Simulation summary

MACE-MPA-0 (machine-learned potential) run on Pt2Si (I4/mmm), Nb substituting for Si, 1 in 8 (remark: doubtful: it relaxed to a cell whose proportions differ from the given one's by over 8%) finished: energy of substitution = 1.55 eV